DFT results

Task: estimate the r2SCAN result for an O atom (bonded to 2 In and 2 Zn; 2.90 Å from the defect) at an O vacancy (charge 0; the missing O was bonded to 1 In, 1 Ga and 2 Zn; nearest metals Zn at 1.6 Å, Zn at 1.7 Å, In at 2.1 Å, Ga at 2.9 Å and Ga at 3.7 Å) in amorphous In-Ga-Zn oxide (In:Ga:Zn = 1:1:2) (remark: such values missed their lab check; a learned potential made the glass; includes a lasting rearrangement of the glass).
Answer: ¹⁷O quadrupolar coupling constant C_Q 2.58 MHz and quadrupolar asymmetry parameter η_Q 0.71

Q: What does HSE06 on r2SCAN geometries give for an O atom (bonded to 2 In, 1 Ga and 1 Zn; to 1 In, 1 Ga and 2 Zn without the defect; 3.09 Å from the defect) at an O vacancy holding one H (charge -1; as H on metal; the missing O was bonded to 1 In and 2 Zn; nearest metals Zn at 1.2 Å, In at 1.9 Å, Zn at 2.1 Å, Ga at 3.1 Å and Zn at 3.7 Å) in low-density amorphous InGaZnO4 (5.53 g/cm³) (remark: such values missed their lab check; a learned potential made the glass; metals trap two of the electrons, and in HSE06 such forms are almost never as stable as charge +1; includes a lasting rearrangement of the glass)?
A: The ¹⁷O quadrupolar coupling constant C_Q is -3.90 MHz.

Task: estimate the HSE06 on r2SCAN geometries result for an O atom (of a hydroxyl; neighbours In at 2.24 Å (which has 5 O), In at 2.33 Å (6 O), In at 2.37 Å (6 O), Zn at 2.49 Å (5 O); H at 0.972 Å; 0.97 Å from the defect) at interstitial H (charge +1; as a hydroxyl; nearest metals Zn at 2.5 Å, In at 2.7 Å, Zn at 2.7 Å, In at 2.8 Å and Zn at 2.8 Å) in a-In–Ga–Zn–O with cation ratio In:Ga:Zn = 3:1:1 (remark: such values missed their lab check; a learned potential made the glass).
Answer: ¹⁷O quadrupolar coupling constant C_Q -6.89 MHz and quadrupolar asymmetry parameter η_Q 0.21

Q: What does HSE06 on r2SCAN geometries give for an O atom (bonded to 3 Ga; 2.58 Å from the defect) at an O vacancy holding two H (charge +2; as one H on metal and a hydroxyl; the missing O was bonded to 2 In, 1 Ga and 1 Zn; nearest metals Zn at 2.0 Å, Ga at 2.1 Å, In at 2.5 Å, In at 2.9 Å and Ga at 3.2 Å) in a-In–Ga–Zn–O with cation ratio In:Ga:Zn = 1:2:1 (remark: such values missed their lab check; a learned potential made the glass)?
A: The ¹⁷O quadrupolar coupling constant C_Q is 5.55 MHz.

Task: estimate the r2SCAN result for an O atom (bonded to 2 Ga and 1 Zn; 3.02 Å from the defect) at an O vacancy (charge 0; the missing O was bonded to 3 Ga; nearest metals Ga at 1.5 Å, Ga at 1.6 Å, Ga at 2.2 Å, Ga at 3.4 Å and Ga at 3.7 Å) in a-GaZnO (Ga:Zn = 5:1) (remark: such values missed their lab check; a learned potential made the glass).
Answer: ¹⁷O quadrupolar coupling constant C_Q 4.39 MHz and quadrupolar asymmetry parameter η_Q 0.38

Task: estimate the LAK on r2SCAN geometries result for an O atom (bonded to 2 Ga and 1 Zn; 2.81 Å from the defect) at interstitial H (charge -1; as a hydroxyl; nearest metals Zn at 2.5 Å, Zn at 2.6 Å, Zn at 2.7 Å, Zn at 3.0 Å and Zn at 3.0 Å) in a-GaZnO (Ga:Zn = 1:5) (remark: such values missed their lab check; a learned potential made the glass; it may ionize in a larger cell; metals trap two of the electrons, and in HSE06 such forms are almost never as stable as charge +1).
Answer: ¹⁷O quadrupolar coupling constant C_Q 5.06 MHz

Q: What does HSE06 on r2SCAN geometries give for an O atom (bonded to 1 In and 2 Ga; 3.62 Å from the defect) at interstitial H (charge -1; as a hydroxyl; nearest metals In at 2.6 Å, In at 2.7 Å, Ga at 2.8 Å, In at 2.8 Å and In at 3.0 Å) in a-InGaO (In:Ga = 1:1) (remark: such values missed their lab check; a learned potential made the glass; the structure isn't a minimum in HSE06; metals trap two of the electrons, and in HSE06 such forms are almost never as stable as charge +1; includes a lasting rearrangement of the glass)?
A: The ¹⁷O quadrupolar coupling constant C_Q is 5.51 MHz.

Task: estimate the HSE06 on r2SCAN geometries result for an O atom (bonded to 2 In and 1 Ga; to 2 In and 2 Ga without the defect; 2.91 Å from the defect) at interstitial H (charge -1; as a hydroxyl; nearest metals In at 2.6 Å, Ga at 2.7 Å, In at 2.8 Å, In at 2.9 Å and In at 2.9 Å) in amorphous In-Ga-Zn oxide (In:Ga:Zn = 2:2:1) (remark: such values missed their lab check; a learned potential made the glass; the structure isn't a minimum in HSE06; metals trap two of the electrons, and in HSE06 such forms are almost never as stable as charge +1; includes a lasting rearrangement of the glass; the sign means little, as η is near 1).
Answer: ¹⁷O quadrupolar coupling constant C_Q 5.37 MHz

Task: estimate the r2SCAN result for an O atom (bonded to 2 In and 2 Zn; 3.23 Å from the defect) at an O vacancy (charge 0; the missing O was bonded to 3 In and 1 Zn; nearest metals Zn at 1.8 Å, In at 2.0 Å, In at 2.5 Å, In at 2.7 Å and Zn at 2.8 Å) in a-InZnO (In:Zn = 1:1) (remark: such values missed their lab check; a learned potential made the glass).
Answer: ¹⁷O quadrupolar coupling constant C_Q -2.17 MHz and quadrupolar asymmetry parameter η_Q 0.28

Q: What does LAK on r2SCAN geometries give for an O atom (bonded to 4 In at 2.15 to 2.30 Å) in a-In–Ga–Zn–O with cation ratio In:Ga:Zn = 5:1:3 (quenched structure 1, no defects) (remark: such values missed their lab check; a learned potential made the glass)?
A: The ¹⁷O quadrupolar coupling constant C_Q is 2.49 MHz.

Task: estimate the HSE06 on r2SCAN geometries result for an O atom (bonded to 3 Zn; 3.35 Å from the defect) at an O vacancy holding one H (charge +1; as H on metal; the missing O was bonded to 1 In, 1 Ga and 2 Zn; nearest metals Ga at 1.8 Å, Zn at 2.0 Å, Zn at 2.4 Å, In at 2.6 Å and Zn at 3.5 Å) in a-In–Ga–Zn–O with cation ratio In:Ga:Zn = 2:1:3 (remark: such values missed their lab check; a learned potential made the glass).
Answer: ¹⁷O quadrupolar coupling constant C_Q -2.44 MHz

Q: What does r2SCAN give for an O atom (bonded to 2 Ga and 1 Zn; 3.10 Å from the defect) at an O vacancy holding two H (charge +2; as one H on metal and a hydroxyl; the missing O was bonded to 3 Ga; nearest metals Ga at 1.6 Å, Ga at 2.0 Å, Ga at 2.7 Å, Ga at 3.4 Å and Ga at 3.4 Å) in a-GaZnO (Ga:Zn = 2:1) (remark: such values missed their lab check; a learned potential made the glass; includes a lasting rearrangement of the glass)?
A: The ¹⁷O quadrupolar coupling constant C_Q is 5.66 MHz and the quadrupolar asymmetry parameter η_Q is 0.27.

Task: estimate the r2SCAN result for an O atom (bonded to 1 Ga and 3 Zn at 1.85 to 2.17 Å) in amorphous Ga-Zn oxide (Ga:Zn = 1:2) (defect-free, quenched sample 2) (remark: such values missed their lab check; a learned potential made the glass).
Answer: ¹⁷O quadrupolar coupling constant C_Q 2.40 MHz and quadrupolar asymmetry parameter η_Q 0.71

Task: estimate the r2SCAN result for an O atom (bonded to 3 Ga at 1.78 to 2.27 Å) in amorphous Ga2O3 (defect-free, quenched sample 1) (remark: such values missed their lab check; a learned potential made the glass; the sign means little, as η is near 1).
Answer: ¹⁷O quadrupolar coupling constant C_Q 5.89 MHz and quadrupolar asymmetry parameter η_Q 0.94

Task: estimate the r2SCAN result for an O atom (bonded to 3 In and 1 Ga; 3.19 Å from the defect) at an O vacancy (charge 0; the missing O was bonded to 2 In and 1 Ga; nearest metals Ga at 1.4 Å, In at 1.8 Å, In at 2.3 Å, Zn at 2.7 Å and Zn at 3.4 Å) in a-In–Ga–Zn–O with cation ratio In:Ga:Zn = 4:2:3 (remark: such values missed their lab check; a learned potential made the glass).
Answer: ¹⁷O quadrupolar coupling constant C_Q -2.69 MHz and quadrupolar asymmetry parameter η_Q 0.29

Task: estimate the r2SCAN result for an O atom (bonded to 1 In and 2 Ga; 3.90 Å from the defect) at an O vacancy (charge 0; the missing O was bonded to 4 In; nearest metals In at 1.9 Å, In at 2.1 Å, In at 2.2 Å, Ga at 3.3 Å and In at 3.6 Å) in a-InGaO (In:Ga = 1:2) (remark: such values missed their lab check; a learned potential made the glass).
Answer: ¹⁷O quadrupolar coupling constant C_Q 6.09 MHz and quadrupolar asymmetry parameter η_Q 0.44

Task: estimate the LAK on r2SCAN geometries result for an O atom (bonded to 1 In and 2 Zn; 3.05 Å from the defect) at an O vacancy holding two H (charge 0; as two H on metals; the missing O was bonded to 1 In, 1 Ga and 2 Zn; nearest metals Zn at 1.9 Å, Ga at 1.9 Å, Zn at 2.2 Å, In at 2.8 Å and Ga at 3.4 Å) in a-In–Ga–Zn–O with cation ratio In:Ga:Zn = 3:1:2 (remark: such values missed their lab check; a learned potential made the glass).
Answer: ¹⁷O quadrupolar coupling constant C_Q 4.04 MHz

Q: What does HSE06 on r2SCAN geometries give for an O atom (bonded to 1 In and 3 Zn; 3.09 Å from the defect) at an O vacancy holding one H (charge +1; as H on metal; the missing O was bonded to 4 Zn; nearest metals Zn at 1.7 Å, Zn at 2.0 Å, Zn at 2.4 Å, Zn at 2.6 Å and Zn at 3.4 Å) in a-InZnO (In:Zn = 1:3) (remark: such values missed their lab check; a learned potential made the glass; includes a lasting rearrangement of the glass)?
A: The ¹⁷O quadrupolar coupling constant C_Q is -2.38 MHz.

Q: What does r2SCAN give for an O atom (bonded to 4 Zn; 2.75 Å from the defect) at interstitial H (charge +1; as a hydroxyl; nearest metals Zn at 2.5 Å, Zn at 2.6 Å, In at 2.6 Å, In at 2.6 Å and In at 2.8 Å) in amorphous In-Ga-Zn oxide (In:Ga:Zn = 5:1:6) (remark: such values missed their lab check; a learned potential made the glass)?
A: The ¹⁷O quadrupolar coupling constant C_Q is -2.73 MHz and the quadrupolar asymmetry parameter η_Q is 0.87.

Task: estimate the r2SCAN result for an O atom (of a hydroxyl; neighbours Zn at 2.01 Å (which has 5 O), In at 2.25 Å (4 O); H at 0.981 Å; 0.98 Å from the defect) at interstitial H (charge -1; as a hydroxyl; nearest metals Zn at 2.4 Å, Zn at 2.4 Å, Zn at 2.6 Å, In at 2.9 Å and In at 3.0 Å) in amorphous In-Ga-Zn oxide (In:Ga:Zn = 2:1:2) (remark: such values missed their lab check; a learned potential made the glass; it may ionize in a larger cell; metals trap two of the electrons, and in HSE06 such forms are almost never as stable as charge +1; includes a lasting rearrangement of the glass; the sign means little, as η is near 1).
Answer: ¹⁷O quadrupolar coupling constant C_Q -5.64 MHz and quadrupolar asymmetry parameter η_Q 0.97

Task: estimate the HSE06 on r2SCAN geometries result for an O atom (bonded to 1 In and 3 Zn at 1.97 to 2.16 Å) in a-InZnO (In:Zn = 1:5) (quenched structure 1, no defects) (remark: such values missed their lab check; a learned potential made the glass).
Answer: ¹⁷O quadrupolar coupling constant C_Q -2.86 MHz

Task: estimate the LAK on r2SCAN geometries result for an O atom (bonded to 3 In at 2.06 to 2.13 Å) in a-In–Ga–Zn–O with cation ratio In:Ga:Zn = 10:1:1 (quenched structure 1, no defects) (remark: such values missed their lab check; a learned potential made the glass).
Answer: ¹⁷O quadrupolar coupling constant C_Q 4.09 MHz

Q: What does r2SCAN give for an O atom (bonded to 2 In and 1 Ga at 1.80 to 2.12 Å) in amorphous In-Ga oxide (In:Ga = 3:1) (defect-free, quenched sample 3) (remark: such values missed their lab check; a learned potential made the glass)?
A: The ¹⁷O quadrupolar coupling constant C_Q is 5.23 MHz and the quadrupolar asymmetry parameter η_Q is 0.36.

Q: What does r2SCAN give for an O atom (bonded to 1 In and 3 Zn; 3.73 Å from the defect) at an O vacancy (charge +2; the missing O was bonded to 3 Ga; nearest metals Ga at 1.9 Å, Ga at 1.9 Å, Ga at 2.4 Å, Zn at 2.7 Å and Zn at 3.1 Å) in amorphous In-Ga-Zn oxide (In:Ga:Zn = 1:3:2) (remark: such values missed their lab check; a learned potential made the glass)?
A: The ¹⁷O quadrupolar coupling constant C_Q is 2.24 MHz and the quadrupolar asymmetry parameter η_Q is 0.50.

Q: What does LAK on r2SCAN geometries give for an O atom (bonded to 3 Ga; 2.63 Å from the defect) at an O vacancy holding one H (charge +1; as H on metal; the missing O was bonded to 1 In and 2 Ga; nearest metals Ga at 2.0 Å, In at 2.0 Å, Ga at 2.4 Å, Ga at 3.5 Å and Zn at 3.5 Å) in a-In–Ga–Zn–O with cation ratio In:Ga:Zn = 2:3:1 (remark: such values missed their lab check; a learned potential made the glass)?
A: The ¹⁷O quadrupolar coupling constant C_Q is 5.24 MHz.

Task: estimate the r2SCAN result for an O atom (bonded to 1 In and 3 Ga at 2.00 to 2.14 Å) in a-In–Ga–Zn–O with cation ratio In:Ga:Zn = 2:1:1 (quenched structure 4, no defects) (remark: such values missed their lab check; a learned potential made the glass).
Answer: ¹⁷O quadrupolar coupling constant C_Q 2.10 MHz and quadrupolar asymmetry parameter η_Q 0.56

Q: What does HSE06 on r2SCAN geometries give for an O atom (bonded to 4 In; 3.25 Å from the defect) at an O vacancy (charge 0; the missing O was bonded to 3 In; nearest metals In at 1.8 Å, In at 1.8 Å, In at 2.5 Å, In at 3.4 Å and In at 3.7 Å) in amorphous In2O3 (a-In2O3) (remark: such values missed their lab check; a learned potential made the glass)?
A: The ¹⁷O quadrupolar coupling constant C_Q is -2.44 MHz.